Compound, Case, Functional, Remark, Bader charge of F (ground state) [e], "Bader charge of F (with the core hole, counting its charge) [e]", Adsorbate's gain of Bader electrons with the core hole (which overstates the charge transfer)
bare Al(111), "F atom (bonded to W; F-W 1.87 Å) of intact adsorbed WF6, coverage 0.91 per nm²", r2SCAN on r2SCAN+rVV10 geometries, "partly dissociated, with a bond stretched by over 18%; at best metastable, as a reacted form is lower", -0.59, 0.03, 0.79
(2×1)-reconstructed Si0.5Ge0.5(100) with each dimer atom capped by a single Cl, "F atom (bonded to Si of the surface; F-surface Si 1.61 Å) of reacted F2 (split into 2 × F (on Si)), areal coverage of 0.82 per square nanometer", r2SCAN on r2SCAN+rVV10 geometries, one random arrangement of the alloy; other products may be lower, -0.86, -0.07, 0.22